r2SCAN meta-GGA run on Ca5Nb4O15 (space group P-3m1) finished: E_above_hull = 94 meV atom⁻¹, cohesive energy per atom = 6.40 eV per atom, crystal density = 4.43 g cm⁻³
r2SCAN with spin–orbit coupling run on KCu₃Se₂ (potassium copper selenide) (space group C2/m, No. 12), p-type carriers (remark: The undoped crystal's own electrons and holes change the coefficient by 10 μV/K or more up to 10¹⁹ per cm³ at 600 K and up to 10²⁰ at 900 K, and the second set's often at heavier doping and lower temperature too. Those values, of which some even have their sign reversed, hang on the gap, and on giving electrons and holes the same relaxation time. r2SCAN usually makes a gap too narrow. HSE06 gives these bands a gap of 1.02 eV) finished: S at carrier concentration 1e+18 cm⁻³ and T = 300 K = 583 μV/K, S at carrier concentration 1e+19 cm⁻³ and T = 300 K = 386 μV/K, S at carrier concentration 1e+20 cm⁻³ and T = 300 K = 192 μV/K, S at carrier concentration 1e+21 cm⁻³ and T = 300 K = 64 μV/K